Calculated properties

| crystal | case | theory | remark | result |
|---|---|---|---|---|
| an adlayer of Me-amd on Sc/Si-terminated ScSi(010) (axes c < a < b) | 1.6 nm² cell, Me-amd: N,N'-dimethylacetamidinate | r2SCAN+rVV10//rev-vdW-DF2 | not checked against measurements; a forced packing, past saturation; the program warned about an electronic state; may be far too high, as forms that rebuild the surface were set aside | adlayer formation energy per adsorbate at 5.0 nm⁻², from CH₄(g), NH₃(g) and H₂(g) 4.07 eV |
| adsorbed Au atom (Au_ad) on free-standing monolayer 1T-ZrS₂ | - | r2SCAN+rVV10 | depends on the cell's size; not checked against measurements | binding energy of the free neutral atom to the sheet (positive if bound) 1.74 eV |
| SiC (polytype 4H, P63mc) with 3.8×10²⁰ cm⁻³ of As impurities at 0.781% occupancy of the C sublattice | periodic supercell, dopant charge state q = 0, h site next to 4 Si, undoped r2SCAN cell parameters, site point group 3m, SOC not included | TASK on r2SCAN geometries | the same calculation in HSE06 missed its lab check; another form is close in energy, and other methods may prefer it | Fermi energy EF above the valence-band maximum (VBM) 3.060 eV |
| substitutional fluorine impurity (F_O) in amorphous InGaZnO₄ prepared by melt quenching at 270 K/ps | EF = E_CBM, chemical potentials from ½F₂ and ½O₂, O site with Ga–O bonds of 1.88 and 2.22 Å and In–O bonds of 2.18 and 2.30 Å before substitution | HSE06 (relaxed in HSE06) | a learned potential made the glass; not checked against measurements; one site in one model; may include the glass's own relaxation; includes a lasting rearrangement of the glass | defect formation energy E^f[X^q] for q = -1 0.16 eV |